{"formula": "C₂NiTb", "sg": "Amm2", "xc": "r2SCAN", "reflectance (450 nm) [%]": 33, "reflectance (550 nm) [%]": 38, "reflectance (633 nm) [%]": 45, "reflectance (650 nm) [%]": 45}
{"formula": "La₃Pt₅Si", "sg": "Imma", "xc": "r2SCAN", "reflectance (450 nm) [%]": 49, "reflectance (550 nm) [%]": 51, "reflectance (633 nm) [%]": 52, "reflectance (650 nm) [%]": 53}
{"formula": "TaAlB", "sg": "Cmcm", "xc": "r2SCAN", "reflectance (450 nm) [%]": 47, "reflectance (550 nm) [%]": 42, "reflectance (633 nm) [%]": 39, "reflectance (650 nm) [%]": 38}
{"formula": "La₂Se₉U₂", "sg": "Pmma", "xc": "r²SCAN+rVV10", "reflectance (450 nm) [%]": 30, "reflectance (550 nm) [%]": 29, "reflectance (633 nm) [%]": 34, "reflectance (650 nm) [%]": 35}
{"formula": "AsSc₂Te", "sg": "R3̄m", "xc": "r2SCAN", "reflectance (450 nm) [%]": 32, "reflectance (550 nm) [%]": 32, "reflectance (633 nm) [%]": 32, "reflectance (650 nm) [%]": 32}
{"formula": "Nb₂SnTa", "sg": "Ama2", "xc": "r2SCAN", "reflectance (450 nm) [%]": 52, "reflectance (550 nm) [%]": 55, "reflectance (633 nm) [%]": 57, "reflectance (650 nm) [%]": 57}
{"formula": "CaAu2GaGe", "sg": "P4/nmm", "xc": "r2SCAN", "reflectance (450 nm) [%]": 47, "reflectance (550 nm) [%]": 56, "reflectance (633 nm) [%]": 55, "reflectance (650 nm) [%]": 54}
{"formula": "Ca₄NSn₂", "sg": "I4₁/amd", "xc": "r2SCAN", "reflectance (450 nm) [%]": 46, "reflectance (550 nm) [%]": 43, "reflectance (633 nm) [%]": 44, "reflectance (650 nm) [%]": 44}
{"formula": "HfLaPd₂", "sg": "R3̄m", "xc": "r2SCAN", "reflectance (450 nm) [%]": 43, "reflectance (550 nm) [%]": 51, "reflectance (633 nm) [%]": 58, "reflectance (650 nm) [%]": 58}
{"formula": "fcc Pu", "xc": "r2SCAN", "reflectance (450 nm) [%]": 68, "reflectance (550 nm) [%]": 66, "reflectance (633 nm) [%]": 71, "reflectance (650 nm) [%]": 71}
{"formula": "AgGa6Al12", "sg": "R-3", "xc": "r2SCAN", "reflectance (450 nm) [%]": 87, "reflectance (550 nm) [%]": 88, "reflectance (633 nm) [%]": 88, "reflectance (650 nm) [%]": 88}
{"formula": "Ge₂La₂OSc₂", "sg": "I4/mmm", "xc": "r2SCAN", "reflectance (450 nm) [%]": 40, "reflectance (550 nm) [%]": 42, "reflectance (633 nm) [%]": 45, "reflectance (650 nm) [%]": 46}
{"formula": "As₄Ca₃Pd₂", "sg": "C2/m", "xc": "r2SCAN", "reflectance (450 nm) [%]": 41, "reflectance (550 nm) [%]": 43, "reflectance (633 nm) [%]": 41, "reflectance (650 nm) [%]": 40}
{"formula": "AlCaIn", "sg": "P6̄m2", "xc": "r2SCAN", "reflectance (450 nm) [%]": 51, "reflectance (550 nm) [%]": 63, "reflectance (633 nm) [%]": 68, "reflectance (650 nm) [%]": 68}
{"formula": "Ge₂Mg₈Rh", "sg": "C2/m", "xc": "r2SCAN", "reflectance (450 nm) [%]": 63, "reflectance (550 nm) [%]": 59, "reflectance (633 nm) [%]": 59, "reflectance (650 nm) [%]": 59}
{"formula": "LaScHfIr2", "sg": "I-4m2", "xc": "r2SCAN", "reflectance (450 nm) [%]": 46, "reflectance (550 nm) [%]": 49, "reflectance (633 nm) [%]": 47, "reflectance (650 nm) [%]": 49}
{"formula": "ordered Sr₀.₅Ca₀.₅Au", "sg": "P4/mmm", "xc": "r2SCAN", "reflectance (450 nm) [%]": 31, "reflectance (550 nm) [%]": 31, "reflectance (633 nm) [%]": 58, "reflectance (650 nm) [%]": 61}
{"formula": "Y8RhGe3Te4", "sg": "R-3m", "xc": "r²SCAN+rVV10", "reflectance (450 nm) [%]": 38, "reflectance (550 nm) [%]": 36, "reflectance (633 nm) [%]": 40, "reflectance (650 nm) [%]": 40}
{"formula": "SScY", "sg": "P3m1", "xc": "r2SCAN", "reflectance (450 nm) [%]": 39, "reflectance (550 nm) [%]": 40, "reflectance (633 nm) [%]": 40, "reflectance (650 nm) [%]": 39}
{"formula": "PS₄Se₃Y₈", "sg": "R3̄m", "xc": "r2SCAN", "reflectance (450 nm) [%]": 13, "reflectance (550 nm) [%]": 49, "reflectance (633 nm) [%]": 64, "reflectance (650 nm) [%]": 66}
{"formula": "RhSe", "sg": "R3m", "xc": "r2SCAN", "reflectance (450 nm) [%]": 54, "reflectance (550 nm) [%]": 50, "reflectance (633 nm) [%]": 48, "reflectance (650 nm) [%]": 48}
{"formula": "BaCuBi", "sg": "P63/mmc", "xc": "r²SCAN+rVV10", "reflectance (450 nm) [%]": 35, "reflectance (550 nm) [%]": 49, "reflectance (633 nm) [%]": 53, "reflectance (650 nm) [%]": 52}
{"formula": "ZrNbCo", "sg": "Fddd", "xc": "r2SCAN", "reflectance (450 nm) [%]": 57, "reflectance (550 nm) [%]": 58, "reflectance (633 nm) [%]": 60, "reflectance (650 nm) [%]": 62}
{"formula": "BaSn4Bi", "sg": "Immm", "xc": "r2SCAN", "reflectance (450 nm) [%]": 71, "reflectance (550 nm) [%]": 69, "reflectance (633 nm) [%]": 69, "reflectance (650 nm) [%]": 69}
{"formula": "Zr4RhPd", "sg": "Cmmm", "xc": "r2SCAN", "reflectance (450 nm) [%]": 57, "reflectance (550 nm) [%]": 61, "reflectance (633 nm) [%]": 63, "reflectance (650 nm) [%]": 64}
{"formula": "AuNaTe", "sg": "P6₃/mmc", "xc": "r²SCAN+rVV10", "reflectance (450 nm) [%]": 32, "reflectance (550 nm) [%]": 28, "reflectance (633 nm) [%]": 27, "reflectance (650 nm) [%]": 27}
{"formula": "GaGe₂Pd₇", "sg": "I4/mmm", "xc": "r2SCAN", "reflectance (450 nm) [%]": 54, "reflectance (550 nm) [%]": 60, "reflectance (633 nm) [%]": 64, "reflectance (650 nm) [%]": 64}
{"formula": "CoRh₃Y₄", "sg": "P4/mmm", "xc": "r2SCAN", "reflectance (450 nm) [%]": 41, "reflectance (550 nm) [%]": 44, "reflectance (633 nm) [%]": 51, "reflectance (650 nm) [%]": 53}
{"formula": "BCHf₄S₂", "sg": "P2/m", "xc": "r2SCAN", "reflectance (450 nm) [%]": 36, "reflectance (550 nm) [%]": 32, "reflectance (633 nm) [%]": 36, "reflectance (650 nm) [%]": 38}
{"formula": "Ag₅SnSr₆", "sg": "Cmmm", "xc": "r2SCAN", "reflectance (450 nm) [%]": 43, "reflectance (550 nm) [%]": 49, "reflectance (633 nm) [%]": 54, "reflectance (650 nm) [%]": 55}
{"formula": "Ca₂Ge₃Ni₄Si", "sg": "P4̄m2", "xc": "r2SCAN", "reflectance (450 nm) [%]": 43, "reflectance (550 nm) [%]": 56, "reflectance (633 nm) [%]": 63, "reflectance (650 nm) [%]": 65}
{"formula": "Al₂BLaOs₂", "sg": "P4/mmm", "xc": "r2SCAN", "reflectance (450 nm) [%]": 37, "reflectance (550 nm) [%]": 41, "reflectance (633 nm) [%]": 43, "reflectance (650 nm) [%]": 44}